Compound, Space group, Functional, Volume [A^3/atom]
Ba4ONF2, P2/m, r2SCAN, 22
lithium osmium oxide (Li6OsO6), R-3, r2SCAN, 9
Y3RuCu2, P4/mmm, r2SCAN, 20
KMgCrBr6, P-31c, r²SCAN+U+rVV10, 31